DFT results

## sigma-Ni2P2O7 (P21/c), (010) surface, 14.7 Å film
r²SCAN+rVV10 results
remark: not the ground state
surface energy: 0.9 J/m²

## CaZnO2 (Pnma), (001) surface, 5.3 Å film
MACE-MPA-0 (machine-learned potential) results
surface energy: 0.8 J/m²

## Ru$_{3}$CuAl$_{2}$(10$\bar{1}$0) slab (P$\bar{3}$m1), 7.3 Å film
HSE12s results
remark: doubtful: it includes the strain energy of another functional's geometry
surface energy: 2.2 J/m²

## Nb8W (I4/mmm), (110) surface, 20.8 Å film
PET-OMAD-S (machine-learned potential) results
surface energy: 2.1 J/m²

## CuIn$_{2}$AsTe$_{2}$(100) slab (I$\bar{4}$m2), 4.4 Å film
PET-OMat-S (machine-learned potential) results
surface energy: 0.3 J/m²

## NiAu$_{4}$Cu$_{5}$(110) slab (P4/mmm), 6.2 Å film
DFT (PBEsol) results
surface energy: 1.6 J/m²

## IrRhZnGa (F-43m), (110) surface, 6.3 Å film
DFT (PBEsol) results
surface energy: 2.0 J/m²

## hafnium germanate (HfGeO$_{4}$) (P$\bar{4}$2$_{1}$m), (100)-oriented surface, 4.6 Å film
DFT (PBEsol) results
surface energy: 1.1 J/m²

## Zn$_{2}$Ga$_{3}$Al$_{3}$(010) slab (Immm), 9.9 Å film
SevenNet-0 (machine-learned potential) results
surface energy: 0.4 J/m²

## zinc(II) oxide (ZnO) (I4cm), (110)-oriented surface, 9.0 Å film
r²SCAN+rVV10 results
remark: doubtful: it includes the strain energy of another functional's geometry
surface energy: 1.2 J/m²

## Pt (Fm-3m), (110) surface, 9.7 Å film
EAM (force field) results
surface energy: 1.8 J/m²
observed: Pt (Fm-3m): mean surface energy 2.28 J/m² (solid at melting point)

## aluminium oxide (Al$_{2}$O$_{3}$) (C2/c), (110)-oriented surface, 9.3 Å film
r2SCAN meta-GGA results
surface energy: 1.4 J/m²
observed: Al2O3 (phase not stated): mean surface energy 0.905 J/m² (face)

## Co$_{2}$Ni$_{3}$As$_{2}$(110) slab (Ibam), 10.0 Å film
PET-OMat-S (machine-learned potential) results
surface energy: 1.3 J/m²

## ScNi$_{8}$P$_{2}$(001) slab (C2/m), 13.4 Å film
HSE06 hybrid DFT results
remark: doubtful: it includes the strain energy of another functional's geometry
surface energy: 1.8 J/m²

## BaIn$_{2}$Ga(010) slab (Amm2), 5.0 Å film
DFT (PBEsol) results
surface energy: 0.6 J/m²

## Pt$_{4}$Pd$_{3}$(010) slab (Immm), 5.9 Å film
r²SCAN+SOC results
remark: doubtful: it includes the strain energy of another functional's geometry
surface energy: 1.9 J/m²